Mo3S3I (R-3): calculated and measured properties

Band gap: calculated: hybrid DFT (HSE06) 0.00 eV; DFT (r2SCAN) 0.00 eV; r²SCAN+rVV10 0.00 eV | measured: 0 eV (a metal, no gap)
Lattice constant c: calculated: DFT (r2SCAN) 10.53 Å | measured: 10.44 Å
Lattice constant a: calculated: DFT (r2SCAN) 9.744 Å | measured: 9.64 Å